First-principles data

[DFT (r2SCAN)] Ca2BiBr (space group R-3m), [0001] axis strained uniaxially by +2%: volume = 33.4 Å³ per atom